First-principles data

At the DFT-r2SCAN level, TiVAl2 (space group P4/mmm) shows a colour CIELAB (L*) of 77, a colour CIELAB (a*) of 1, a colour CIELAB (b*) of -1 and a colour CIELAB (C*) of 2.

At the DFT-r2SCAN level, NaAlMo2O8 (space group C2/c) shows a bulk over shear modulus of 1.88, a longitudinal sound speed of 4.56 km/s, a transverse sound speed of 2.54 km/s, a mean sound speed of 2.83 km/s, a Debye temperature of 350 K and a minimum lattice thermal conductivity of 0.92 W/(m K).